First-principles data

Within r2SCAN+rVV10, a (100)-oriented Ba3Ag4Bi4 surface [Immm, no. 71] (terminated by Ba3Ag4Bi4 over Ba3Ag4Bi4) is found to have a displacement of surface barium atoms away from the middle of the slab of -0.05 Å and a displacement of surface silver atoms away from the middle of the slab of -0.31 Å.
The (100) surface of CeReB4 [Pbam] (ending in B (out of CeReB) over B, CeRe (out of CeReB), B, B, B, B, CeReB, B, B, CeReB and B) was studied in DFT-r2SCAN, where its work function equals 3.82 eV.